Within r2SCAN on HSE06 geometries, the carbon-magnesium pair (C_O–Mg_Ga) in beta-Ga2O3 [C2/m, monoclinic] (charge +2, spin 1/2, on the O site with 3 Ga at a mean 1.91 Å and the Ga site with 6 O at a mean 2.00 Å, about C1 symmetry, nucleus: Mg with 5 O at 1.95 to 2.11 Å, part of the defect, 3.64 Å from the atom with the most spin) (remark: the isotropic part lacks core polarization) is found to have an isotropic ²⁵Mg hyperfine coupling a of -0.04 MHz and an axial ²⁵Mg hyperfine coupling b (A∥ = a + 2b) of -0.13 MHz.
Within DD-PBE0 on HSE06 geometries, a substitutional magnesium impurity at the silicon site neighboring a substitutional vanadium impurity at the silicon site in 4H-SiC (4H polytype, charge 0, spin 1/2, on the hexagonal site of Si and the quasi-cubic site of Si, about C1 symmetry, nucleus: Mg with 4 C at 2.06 to 2.16 Å, part of the defect, 2.16 Å from the atom with the most spin) (remark: rough, as it's sensitive to the k-mesh; the isotropic part lacks core polarization) is found to have an isotropic ²⁵Mg hyperfine coupling a of 7.58 MHz and an axial ²⁵Mg hyperfine coupling b (A∥ = a + 2b) of -3.21 MHz.
Within r2SCAN on HSE06 geometries, the magnesium-phosphorus pair (Mg_Ga–P_N) in wurtzite GaN [P6_3mc, hexagonal] (charge 0, spin 1/2, about C3v symmetry, nucleus: Mg with 3 N at 1.99 Å and 1 P at 2.49 Å, part of the defect, 2.49 Å from the atom with the most spin) (remark: the isotropic part lacks core polarization) is found to have an isotropic ²⁵Mg hyperfine coupling a of 4.45 MHz and an axial ²⁵Mg hyperfine coupling b (A∥ = a + 2b) of -1.56 MHz.
The magnesium-copper pair (Mg_Al–Cu_i) in α-Al2O3 [R-3c, rhombohedral] (charge -1, spin 1/2, about C3 symmetry, nucleus: Mg with 6 O at 1.91 to 2.20 Å, part of the defect, 2.48 Å from the atom with the most spin) was studied in PBEsol on HSE06 geometries (remark: this charge is never the stable one; the isotropic part lacks core polarization), where its isotropic ²⁵Mg hyperfine coupling a equals -1.32 MHz and its axial ²⁵Mg hyperfine coupling b (A∥ = a + 2b) equals -0.06 MHz.
A substitutional zinc impurity at the magnesium site in cubic MgO [Fm-3m, cubic] (charge +1, spin 1/2, about D2h symmetry, nucleus: Mg with 6 O at 2.07 to 2.13 Å, 2.13 Å from the atom with the most spin, mean of 4 alike) was studied in HSE06 (remark: the isotropic part lacks core polarization), where its isotropic ²⁵Mg hyperfine coupling a equals 1.10 MHz and its axial ²⁵Mg hyperfine coupling b (A∥ = a + 2b) equals 0.07 MHz.
B on Si's site next to Mg on Si's site in beta-Si3N4 [P63/m] (charge 0, spin 1/2, about C1 symmetry, nucleus: Mg with 4 N at 1.90 to 2.06 Å, part of the defect, 2.06 Å from the atom with the most spin) was studied in DD-PBE0 on HSE06 geometries (remark: the isotropic part lacks core polarization), where its isotropic ²⁵Mg hyperfine coupling a equals 2.12 MHz and its axial ²⁵Mg hyperfine coupling b (A∥ = a + 2b) equals -0.60 MHz.
The magnesium-tin pair (Mg_Hf–Sn_Hf) in monoclinic HfO2 (charge -1, spin 1/2, about C1 symmetry, nucleus: Mg with 6 O at 2.01 to 2.25 Å, part of the defect, 2.17 Å from the atom with the most spin) was studied in PBEsol on HSE06 geometries (remark: this charge is never the stable one; the isotropic part lacks core polarization), where its isotropic ²⁵Mg hyperfine coupling a equals 1.97 MHz and its axial ²⁵Mg hyperfine coupling b (A∥ = a + 2b) equals -0.16 MHz.
The carbon-magnesium pair (C_B–Mg_B) in c-BN (charge +1, spin 1/2, about Cs symmetry, nucleus: Mg with 4 N at 1.83 to 1.85 Å, part of the defect, 1.85 Å from the atom with the most spin) was studied in HSE06 (remark: the isotropic part lacks core polarization), where its isotropic ²⁵Mg hyperfine coupling a equals 7.09 MHz and its axial ²⁵Mg hyperfine coupling b (A∥ = a + 2b) equals -3.90 MHz.
F on O's site next to Mg on Ti's site in anatase TiO2 [I41/amd] (charge 0, spin 1/2, about C2v symmetry, nucleus: Mg with 5 O at 2.03 to 2.17 Å and 1 F at 2.08 Å, part of the defect, 2.17 Å from the atom with the most spin) was studied in HSE06 (remark: this charge is never the stable one; the isotropic part lacks core polarization), where its isotropic ²⁵Mg hyperfine coupling a equals 1.51 MHz and its axial ²⁵Mg hyperfine coupling b (A∥ = a + 2b) equals -0.26 MHz.
The magnesium-yttrium pair (Mg_Al–Y_Al) in wurtzite AlN [P6_3mc, hexagonal] (charge +1, spin 1, about C1 symmetry, nucleus: Mg with 4 N at 1.96 to 2.11 Å, part of the defect, 2.1 Å from the atom with the most spin) was studied in HSE06 (remark: the isotropic part lacks core polarization), where its isotropic ²⁵Mg hyperfine coupling a equals 3.64 MHz and its axial ²⁵Mg hyperfine coupling b (A∥ = a + 2b) equals -1.33 MHz.